DFT results

compound; space group; system; method; result
Sr2MgHgAs4; I-4m2, tetragonal; -; AM05; density of states within about 0.2 eV of the Fermi energy 0.176 states/eV per atom
V5Ir; Cmmm, orthorhombic; at p = 8 GPa; rSCAN; density of states within about 0.2 eV of the Fermi energy 0.712 states/eV per atom
YCu2Si2; I4/mmm, tetragonal; at p = 16 GPa; DFT-r2SCAN; density of states within about 0.2 eV of the Fermi energy 0.204 states/eV per atom
PtAgCu2; Pmm2, orthorhombic; -; r²SCAN+rVV10; density of states within about 0.2 eV of the Fermi energy 0.347 states/eV per atom
Sc5Co4Sn; P4/mmm, tetragonal; -; DFT (LDA); "density of states within about 0.2 eV of the Fermi energy 0.558 states/eV per atom; Voigt–Reuss–Hill shear modulus 52.34 GPa; Young's modulus (Voigt–Reuss–Hill average) 137.4 GPa; C11 218.5 GPa; C12 70.38 GPa; C13 80.71 GPa"
Co3Ni; P63/mmc, hexagonal; -; TPSS; "density of states within about 0.2 eV of the Fermi energy 0.633 states/eV per atom; electron spin polarization in an energy window around E_F -51.80 %; maximum atom-resolved spin moment 1.659 μ_B"
Ti3MoCu2; P-3m1; on the lattice of Ti3MoAl2; DFT-PBEsol; density of states within about 0.2 eV of the Fermi energy 1.207 states/eV per atom
In3Se2S; Immm, orthorhombic; in the Sc3Se2S lattice; MS-B86bl; density of states within about 0.2 eV of the Fermi energy 0.362 states/eV per atom
LuHgPb; P63/mmc, hexagonal; -; OFR2; density of states within about 0.2 eV of the Fermi energy 0.329 states/eV per atom
V2Ir; Fd-3m; -; BEEF-vdW; density of states within about 0.2 eV of the Fermi energy 0.545 states/eV per atom
CsCl-type YbZn; -; -; DFT-PBEsol; "density of states within about 0.2 eV of the Fermi energy 0.470 states/eV per atom; mean magnitude of the group velocity on the Fermi surface 6.769 10⁵ m/s"
Y6PdIn2; P-62m, hexagonal; -; mTASK; density of states within about 0.2 eV of the Fermi energy 1.020 states/eV per atom